Calculated properties

crystal, space group, theory, remark, net magnetization [μB/atom]
Cs1 S3 Y1 Zn1, Cmcm, r2SCAN+rVV10, -, 0.00
Au1 Po2 Te3, Cmcm, LDA, -, 0.00
Cd1 O4 Sc2, Cmcm, r²SCAN, -, 0.00
Be2 Ge1 O4, I4̄2d, PBE0, -, 0.00
Bi2 Ca1 Zn1, I4/mmm, r2SCAN+rVV10, -, 0.00
B4 K6 Nb3 O24 Ta3, Pmc2₁, r²SCAN, -, 0.00
Al1 La1 O6 Sn1 Ti1, R3, r2SCANh, -, 0.00
Dy3 Mg1 S7 Th1, Cm, PBEsol, 4f moments left out, 0.00
Al4 Ge1 Ni5, R3̄m, r²SCAN, -, 0.00
As1 Au1 Bi1 In1, P3̄m1, optB86b-vdW, -, 0.00
Be3 Cu1 Ga1 O5, R3m, HSEsol, -, 0.00
Ge1 S6 Si2, Fdd2, r2SCAN+rVV10, -, 0.00